Calculated properties

DFT (r2SCAN) run on monoclinic Sr3Ga2O6 (013) (P21/c) finished: γ_surf = 0.87 J m-2
DFT (r2SCAN) run on monoclinic Sc5S6 (131) (C2/m) finished: γ_surf = 0.62 J m-2
r²SCAN+rVV10 run on rhombohedral LuScO2 (01-12) (R-3m) finished: γ_surf = 1.14 J m-2
r²SCAN+rVV10 run on ZrCuSiAs-type LaZnAsO (103) (P4/nmm) (remark: may be polar) finished: γ_surf = 1.06 J m-2
DFT (r2SCAN) run on rhombohedral Fe12Rh (13-41) (R-3) finished: γ_surf = 2.44 J m-2
DFT (r2SCAN) run on orthorhombic LaRhS3 (Pnma) finished: formation energy per atom = -1.56 eV atom⁻¹
DFT (r2SCAN) run on RbPt4Si4 (I4/m), (310) surface finished: workfunction = 3.70 eV
HSE06, as a correction to r²SCAN run on tetragonal CsNaTe (001) (P4/nmm) finished: HSE06 ionization potential = 3.29 eV, depth of the HSE06 conduction band minimum below the vacuum level = 0.36 eV
rev-vdW-DF2 run on Sr2N (R-3m) finished: energy barrier for interlayer sliding = 0.69 meV/Å², barrier height for layer gliding (at the higher-barrier gap where there are two) = 0.69 meV/Å²
DFT (r2SCAN) run on monoclinic SmHfF7 (P21) (remark: with most of the surface rearranged) finished: Wulff area fraction of the main facet family = 43 %, degree of flatness of the equilibrium particle shape = 1.51
DFT (r2SCAN) run on CeCo4B (P6/mmm), (10-10) surface finished: γ_surf = 2.03 J m-2
DFT (r2SCAN) run on orthorhombic WTc2Ru5 (Amm2) finished: calculated VBM–CBM gap = 0.00 eV
DFT (r2SCAN) run on rhombohedral Zn3Al2SeS5 (R3) finished: magnetic moment per atom = 0.00 μB/atom
hybrid DFT (HSE06) run on KSrBiWO6 (P42/nnm) finished: calculated Eg (direct) = 2.82 eV
DFT (r2SCAN) run on monoclinic Ba2Zn3F10 (C2/m) finished: hole polaron level above the VBM = 3.13 eV, STH binding energy = 1.377 eV
DFT (r2SCAN) run on orthorhombic Ti2Be2Ga (041) (Cmmm) finished: γ_surf = 2.16 J m-2
DFT (r2SCAN) run on C15 ScNi2 (210), non-spin-polarized finished: γ_surf = 2.12 J m-2
HSE06 with spin-orbit coupling where it matters, at 300 K run on rhombohedral MgIn2N2 (R-3m) finished: valence-band DOS effective mass md* from HSE06 = 3.82 m_e
G0W0@r²SCAN run on rhombohedral HoBiTe3 (R3m), start: r²SCAN (remark: 4f levels left out) finished: smallest direct energy gap from single-shot GW with r²SCAN orbitals and eigenvalues = 1.35 eV, Eg,dir − Eg (G0W0 on r2SCAN) = 0.07 eV
hybrid DFT (HSE06) run on monoclinic TiWO5 (C2/c) finished: volume per atom = 15.4 A^3/atom
r²SCAN+rVV10 run on monoclinic Sc4ZrO (301) (C2/c) finished: workfunction = 3.18 eV
HSE06, as a correction to r²SCAN+U+rVV10 run on orthorhombic GdCrO3 (121) finished: HSE06 ionization potential = 6.59 eV, depth of the HSE06 conduction band minimum below the vacuum level = 2.18 eV
r²SCAN+rVV10 run on triclinic MoIn3Al8Sb12 (-411) (P1) finished: γ_surf = 0.69 J m-2
r²SCAN+rVV10 run on orthorhombic Cs2Ag2ZrTe4 (001) (C222) finished: γ_surf = 0.39 J m-2